DFT results

We ran MACE-MPA-0 (machine-learned potential) on Sc4P3S [Cmmm] and found that its Hill-averaged shear modulus GH is 71.95 GPa, its E_VRH is 171.9 GPa, its ν (Hill average) is 0.195, its polycrystalline P-wave velocity is 7.443 km/s, its transverse elastic wave velocity in the polycrystal is 4.583 km/s and its Debye temperature ΘD from the average sound velocity is 569.5 K.

When MgAgVO4 [I-4] is calculated with PET-OMat-S (machine-learned potential), the Hill-averaged shear modulus GH is 18.22 GPa, the E_VRH is 48.54 GPa, the C11 is 71.56 GPa, the C12 is 43.50 GPa, the C13 is 35.77 GPa and the C33 is 63.62 GPa.